Calculated properties

| Crystal | Space group | Theory | Remark | Result | expt. |
|---|---|---|---|---|---|
| TiNiS₂ | Pnma | r2SCAN meta-GGA | - | 3d-projected local density of states at the Fermi level per eV per nickel atom 0.032; 3d-projected local density of states at the Fermi level per eV per titanium atom 0.091; 3p-projected local density of states at the Fermi level per eV per sulfur atom 0.009 | - |
| Sn₆Fe₆Tm | P6/mmm | r2SCAN meta-GGA | 4f levels left out | N(E_F) including spin-orbit coupling 0.42 per eV per atom | - |
| Al₂Pt₉Mo | P4/mmm | r2SCAN meta-GGA | - | volume per atom 14.9 Å³ per atom | - |
| TiSb₃S₈ | R3̄m | r2SCAN+rVV10 | - | shear modulus of elasticity 22.6 GPa; Young's modulus E 56.2 GPa; Poisson's coefficient ν 0.24; density 4.05 g/cm^3; B 27.8 GPa; A^U 4.4 | - |
| MnNaO₂ | Pmmn | r2SCAN+U | - | Mn 3d orbital occupancy per atom 4.9; occupied Mn 3d band center relative to the valence band maximum -3.48 eV; O 2p orbital occupancy per atom 5.2; occupied O 2p band center relative to the valence band maximum -3.09 eV | - |
| MnIrGe2 | P21 | r2SCAN meta-GGA | - | volume per atom 14.6 Å³ per atom | - |
| EuBaLiO₃ | Cmcm | r2SCAN shifted to the HSE06 gap | - | direct-transition absorption onset at α = 1 × 10⁴ cm⁻¹ 3.67 eV; calculated absorption onset relative to the band gap 0.33 eV; direct-transition absorption onset at α = 10 × 10⁴ cm⁻¹ 3.82 eV; α_direct at λ = 589 nm 0.00 per μm; theoretical maximum power conversion efficiency of a 0.5 μm thick solar cell from direct absorption 0.6 % | - |
| Zr2V4Si3C3 | C2/c | r2SCAN meta-GGA | - | reflectance at 450 nm 46 %; reflectance at 550 nm 48 %; reflectance at 633 nm 52 %; reflectance at 650 nm 53 % | - |
| RbCr5S8 | C2/m | r2SCAN meta-GGA | - | average Bader volume per Rb atom 26.3 Å³; average Bader volume per Cr atom 9.6 Å³; average Bader volume per S atom 23.9 Å³ | - |
| CsHPO3F | P-1 | r2SCAN shifted to the HSE06 gap | - | refractive index at 589 nm in a direction 49° from the a axis 1.48; principal refractive index at 589 nm (7° from b) 1.51; 589 nm refractive index for polarization 36° off the c-axis 1.56 | - |
| InZnNb₆ | Cmmm | r2SCAN meta-GGA | - | bulk modulus B_0 164 GPa | - |
| AlLa₂N₃ | C2/c | r2SCAN meta-GGA | - | effective mass m_n* for electrons 13° away from the a axis 0.91 mₑ; electron effective mass along b 1.1 mₑ; electron mass 13° off the ab-plane normal 2.9 mₑ | - |
| W₃O₈ | Cmmm | r2SCAN+U | - | formation energy per atom -2.15 eV per atom | W3O8 (phase not stated): formation enthalpy -2232.2 kJ/mol, or -2.1032 eV/atom (298 K) |
| AlCa₃N₃ | P6₃/m | r2SCAN meta-GGA | - | in-plane electron effective mass m*_ab 0.25 mₑ; electron m* (∥ c) 0.37 mₑ | - |
| Pd₈As₂P | C2/m | r2SCAN meta-GGA | - | Pd 4d orbital occupancy per atom 9.2; mean energy of the filled palladium 4d states measured from the Fermi level -3.22 eV; As 4s orbital occupancy per atom 1.6; mean energy of the filled arsenic 4s states measured from the Fermi level -12.25 eV; As 4p orbital occupancy per atom 3.4; mean energy of the filled arsenic 4p states measured from the Fermi level -5.10 eV | - |
| Sr2Ca13 | P-1 | r2SCAN meta-GGA | - | average Bader volume per Sr atom 34.0 Å³; average Bader volume per Ca atom 46.4 Å³ | - |
| Zn₅Na | P6/mmm | r2SCAN meta-GGA | - | average Bader charge of Na 0.81 e; average Bader charge of Zn -0.16 e | - |
| In₂Pd₂Mg | P3̄m1 | r2SCAN meta-GGA | - | reflectance at 450 nm 50 %; reflectance at 550 nm 41 %; reflectance at 633 nm 39 %; reflectance at 650 nm 48 % | - |
| Li₈P₂Se | Immm | r2SCAN meta-GGA | - | principal EFG component V_zz at the P site -1.41 ×10²¹ V/m²; P quadrupolar asymmetry parameter η_Q 0.65; principal EFG component V_zz at the Se site 4.27 ×10²¹ V/m²; Se quadrupolar asymmetry parameter η_Q 0.85 | - |
| CrFeSi | Cmmm | r2SCAN meta-GGA | - | average Bader volume per Cr atom 10.2 Å³; average Bader volume per Fe atom 11.3 Å³; average Bader volume per Si atom 11.6 Å³ | - |
| AgNi₄Mg | F4̄3m | r2SCAN+SOC | - | spin magnetisation 0.24 T | - |
| V₂MnCs₂O₆Cl₂ | Cmm2 | HSE06 hybrid DFT | - | largest unsigned sphere-projected magnetic moment among manganese sites 4.08 μB | - |
| Mn₇H₄P₆O₂₄ | P1̄ | r2SCAN+U | - | Pugh's ratio B/G 2.37; longitudinal sound velocity 6.55 km/s; transverse wave speed c_T 3.40 km/s; average sound velocity 3.81 km/s; characteristic Debye temperature Θ 509 K; minimum lattice thermal conductivity 1.5 W m⁻¹ K⁻¹ | - |
| C₆H₉N₁₅O₄ | P1̄ | r2SCAN+rVV10 | - | m_e* 25.00 mₑ | - |